| crystal | symmetry | case | theory | remark | result |
|---|---|---|---|---|---|
| Ga2TeSe | R-3m | +4.5% shear strain between [11-20] and [1-100] | DFT (PBEsol) | doubtful: the differences between the cells may be largely numerical noise or rounding | isotropically averaged Drude plasma energy 7.351 eV; ⟨ρλ⟩ (orientational average) 10.05 10⁻¹⁶ Ω m² |
| orthorhombic NiCu₂Al₃ | Cmmm | - | r2SCAN meta-GGA | doubtful | isotropically averaged Drude plasma energy 6.701 eV |
| hexagonal SrIr₃Ga₂ | P6/mmm | - | r2SCAN meta-GGA | - | isotropically averaged Drude plasma energy 5.688 eV; basal-plane Drude plasma energy ħω_p 4.014 eV; c-axis Drude plasma frequency 8.052 eV; ⟨ρλ⟩ (orientational average) 11.12 10⁻¹⁶ Ω m²; ρλ perpendicular to the c-axis 16.02 10⁻¹⁶ Ω m²; out-of-plane (c-axis) ρλ product 6.901 10⁻¹⁶ Ω m² |
| rhombohedral Nb₂Mo₃Al | R3̄m | - | r2SCAN meta-GGA | doubtful | isotropically averaged Drude plasma energy 4.278 eV; c-axis Drude plasma frequency 3.888 eV |
| hexagonal Pd₅Mg | P6̄2m | on the lattice of Pd5Zn | r2SCAN meta-GGA | - | isotropically averaged Drude plasma energy 3.959 eV; basal-plane Drude plasma energy ħω_p 4.092 eV; c-axis Drude plasma frequency 3.677 eV; ⟨ρλ⟩ (orientational average) 12.29 10⁻¹⁶ Ω m²; ρλ perpendicular to the c-axis 11.58 10⁻¹⁶ Ω m²; out-of-plane (c-axis) ρλ product 13.99 10⁻¹⁶ Ω m² |
| trigonal Ga₂SbN₂As | P3m1 | on the lattice of Ga2AlN2As | DFT (PBEsol) | doubtful | isotropically averaged Drude plasma energy 4.064 eV; basal-plane Drude plasma energy ħω_p 4.512 eV; out-of-plane (c-axis) ρλ product 27.00 10⁻¹⁶ Ω m² |